r2SCAN+D3(BJ) predicts that Ga substituting for V (site 2 of 2) in TaV2SnS8 (P2/m) (1 in 4) has a density of states N(E) averaged over approximately E_F ± 0.4 eV of 0.303 states/eV per atom, a spin polarization around the Fermi energy of 74.27 %, a total spin moment per cell of 3.971 μ_B and a largest local magnetic moment (spin contribution) of 1.600 μ_B.